| crystal | symmetry | system | theory | mean separation ⟨d⟩ between silicon and its 8 closest neighbors [Å] |
|---|---|---|---|---|
| Mo<sub>2</sub>SiP | Pmc2<sub>1</sub> | (1+1) SL | r2SCAN | 2.557 |